DFT results

compound & system & method & remark & Hf 4f7/2 binding energy (referenced to the vacuum level of the adsorbate-free surface, calibrated to one measured line) [eV] \\
\hline
clean (001) face of HfO2 in the monoclinic phase & surface Hf atom (bonded to 6 O; 0.8 Å below the adsorbate-free surface's top heavy atom) beside intact adsorbed BF3, coverage 0.95 per nm² & PBEsol ΔSCF on r2SCAN+rVV10 geometries & its lab check passed, but had no case like this; the surface is metastable, as it has a lower form; partly dissociated, with a bond stretched by over 18%; its calibration, in a metal, may not carry over; at best metastable, as a reacted form is lower; a bond of the surface opens; less sure for a transition metal in a compound & 21.84 \\